optB88-vdW//r2SCAN+rVV10 gives the reaction [C3H7O]* + Hf(NMe2)4 → NMe2* + [C3H7O]Hf(NMe2)3 (Hf(NMe2)4 = tetrakis(dimethylamido)hafnium) at a full inhibitor layer of isopropanol (bound by iPrOH → C3H7O* + ½ H2; 3.4 per nm²), less one molecule per cell, on bare Cu(111) (1.48 nm² cell) (remark: not checked against measurements) a reaction energy (from the separated reactants to the adsorbed products) of -1.27 eV and a reaction energy (from the separated reactants to the separated products) of 0.05 eV.

transition-state theory on r2SCAN+rVV10 gives the reaction [C4H12NSi]* + Ru(cymene)(chd) → [C4H12NSi]Ru(cymene)* + chd (Ru(cymene)(chd) = (1,3-cyclohexadiene)(p-cymene)ruthenium) at a full inhibitor layer of bis(dimethylamino)dimethylsilane (bound by SiMe2(NMe2)2 + H* → SiC4H12N* + C2H7N; 2.1 per nm²) on amorphous SiO₂ with 4.1 OH per 100 Å² of surface (at a gas pressure of 10 Pa, in a 1.45 nm² simulation cell) (remark: not checked against measurements; a spectator ligand has slipped on or left its metal; no saddle was found; one patch of a glass that a learned potential made; the products lie above the transition state; the slab has a lower form; with estimated vibrations) a log10 of the net rate per site in s⁻¹, ignoring competing reactions (150 °C) of -29.7, a log10 of the net rate per site in s⁻¹, ignoring competing reactions (250 °C) of -23.7 and a log10 of the net rate per site in s⁻¹, ignoring competing reactions (350 °C) of -19.7.

r2SCAN+rVV10 gives bis(hexafluoroacetylacetonato)copper adsorbed on bare Ru(0001) slab (surface cell area 1.57 nm²) (remark: crowded by its periodic images; the adsorbed molecule has a nearly broken bond) a shortest distance from the molecule's C to the surface's Ru of 2.13 Å, a shortest distance from the molecule's Cu to the surface's Ru of 2.64 Å, a shortest distance from the molecule's O to the surface's Ru of 2.18 Å, an elongation of the molecule's most stretched Cu-O bond on adsorption of 25 % and a net Bader charge of the adsorbed molecule of -2.37 e.

rev-vdW-DF2//r2SCAN+rVV10 predicts that dicarbonyl(methylcyclopentadienyl)(nitrosyl)molybdenum adsorbed on a full inhibitor layer of aniline (bound by aniline → C6H6N* + ½ H2; 2.7 per nm²), less one molecule per cell, on bare W(110) (1.48 nm² cell) (remark: not checked against measurements) has a molecular adsorption energy (negative if bound) of -0.91 eV.

transition-state theory on r2SCAN+rVV10 gives the reaction MoCl5 → MoCl5* (in which the surface's Si-Ge bond parts) on Si0.5Ge0.5(100)-(2×1), with one H on each dimer atom (1.22 nm² cell, gas at 10 Pa) (remark: this method missed its lab check on sticking probabilities; a structure isn't fully relaxed; one random arrangement of the alloy; other bonds change too; the product can fall back, so it assumes a further step that takes 1 s; with estimated vibrations) a log10 of the net rate per site in s⁻¹, ignoring competing reactions (150 °C) of -7.5, a log10 of the net rate per site in s⁻¹, ignoring competing reactions (250 °C) of -8.6, a log10 of the net rate per site in s⁻¹, ignoring competing reactions (350 °C) of -9.3 and a log10 of the net rate per site in s⁻¹, ignoring competing reactions (450 °C) of -9.9.

transition-state theory on r2SCAN+rVV10 predicts that the reaction [C4H9S]* + TiBr4 → Br* + [C4H9S]TiBr3 at a full inhibitor layer of butanethiol (bound by BuSH → C4H9S* + ½ H2; 5.6 per nm²), less one molecule per cell, on bare TiN(100) surface (at a gas pressure of 10 Pa, in a 1.78 nm² simulation cell) (remark: not checked against measurements; from a constrained structure, not a true saddle; in the adsorbed product the ligand only bridges to the surface; other bonds change too; the reference layer relaxed to a lower form; with estimated vibrations) has a log10 of the net rate per site in s⁻¹, ignoring competing reactions (250 °C) of -14.8, a log10 of the net rate per site in s⁻¹, ignoring competing reactions (400 °C) of -11.8 and a log10 of the net rate per site in s⁻¹, ignoring competing reactions (550 °C) of -9.8.

transition-state theory on optB88-vdW//r2SCAN+rVV10 predicts that the reaction Ru(tmm)(CO)3 → RuC6H6O2* + CO* (Ru(tmm)(CO)3 = tricarbonyl(trimethylenemethane)ruthenium) on Mo(110)-(2×1)-O (0.5 ML, threefold hollow sites) (at a gas pressure of 10 Pa, in a 1.12 nm² simulation cell) (remark: r2SCAN+rVV10 missed its lab check on sticking probabilities; a lower, reacted state exists; the product can fall back, so it assumes a further step that takes 1 s; with estimated vibrations) has a log10 of the net rate per site in s⁻¹, ignoring competing reactions (150 °C) of -5.2, a log10 of the net rate per site in s⁻¹, ignoring competing reactions (250 °C) of -7.2, a log10 of the net rate per site in s⁻¹, ignoring competing reactions (350 °C) of -8.5 and a log10 of the net rate per site in s⁻¹, ignoring competing reactions (450 °C) of -9.4.

rev-vdW-DF2//r2SCAN+rVV10 gives the reaction RuCp2 → Ru(C5H5)* + C5H5* (opening one of the surface's Si-Si bonds; RuCp2 = bis(cyclopentadienyl)ruthenium) on hydrogen-terminated silicon (110) surface with one H atom on each topmost Si (surface cell area 1.25 nm²) (remark: not checked against measurements; the product isn't quite the equation's) a reaction energy (from the separated reactants to the adsorbed products) of 0.80 eV.